Calculated properties

1. Hf1 In1 Ni1 Pt1 (F-43m, no. 216), (110) facet, 4.5 Å thick film: HISS+SOC (remark: doubtful: it includes the strain energy of another functional's geometry) γ_surf 1.60 J/m²
2. S1 Te2 Zn3 (C222, no. 21), cadmium-on-zinc substitution (Cd(Zn)) (next to 4 Te), 1 out of 12: HSE06 computed largest eigenvalue gap in the neighborhood of the Fermi level 1.012 eV, computed electronic gap between occupied and empty levels 1.012 eV
3. YNi2Zn4 (I4/mmm): r²SCAN a 6.374 angstrom, cell length c 4.987 angstrom, density 7.670 g/cm^3, average nearest-neighbor distance 2.515 angstrom, minimum distance between any two atoms 2.463 angstrom
4. As3 Ga4 Sb1 (C222_1, no. 20), sulfur-on-arsenic substitution (S(As)) (site 1 of 2), 1 out of 12: HSE06 computed largest eigenvalue gap in the neighborhood of the Fermi level 0.639 eV, computed electronic gap between occupied and empty levels 0.000 eV; vs measured: GaAs0.75Sb0.25 (alloy, F-43m): band gap = 1.08 eV (film, 300 K, photoemission)
5. In3 Pt2 (P-3m1, no. 164): HSE06 average DOS within approximately ±0.4 eV of the Fermi level 0.207 states/eV per atom
6. barium bismuthate (BaBiO3) (P-1, no. 2), selenium-on-bismuth substitution (Se(Bi)) (site 2 of 2), 1 out of 6: HSE06 (remark: doubtful: the cell isn't fully relaxed) average DOS within approximately ±0.4 eV of the Fermi level 0.059 states/eV per atom
7. ZnCd3STe3 (R3m): PET-OMat-S (machine-learned potential) V/N 31.9 Å³ per atom
8. C1 Ce1 Mo2 Si2 (P4/mmm, no. 123), aluminum-on-silicon substitution (Al(Si)), 1 out of 8: SevenNet-l3i5 (machine-learned potential) ΔE_sub 0.85 eV
9. Fe7Pt6 (R-3m), (10-11) surface, 4.1 Å film: r²SCAN electron work function 4.79 eV
10. Ag1 Cu9 (C2/m, no. 12), (100) facet, 16.2 Å thick film: PBEsol γ_surf 1.89 J/m²
11. Ge1 Nb1 Ti2 (P2_1/m, no. 11): r²SCAN average DOS within approximately ±0.4 eV of the Fermi level 0.774 states/eV per atom, ΔH_mix relative to Ti3Ge (Cmcm) and Nb3Ge (Cmcm) 12.42 meV per atom
12. ScTi5Co6 (Immm), (001) surface, 18.9 Å film: PBEsol electron work function 4.29 eV